Task: estimate the HSE06 on r²SCAN geometries result for an O atom (bonded to 2 In and 3 Zn; 3.54 Å from the defect) at an O vacancy holding one H (charge -1; as H on metal; the missing O was bonded to 1 In, 1 Ga and 1 Zn; nearest metals Ga at 1.8 Å, Zn at 1.9 Å, In at 2.6 Å, Ga at 2.8 Å and Ga at 3.4 Å) in a-InGaZnO4 at a low density of 5.53 g/cm³ (remark: such values missed their lab check; a learned potential made the glass; metals trap two of the electrons, and in HSE06 such forms are almost never as stable as charge +1).
Answer: C_Q (e²qQ/h) of ¹⁷O -1.48 MHz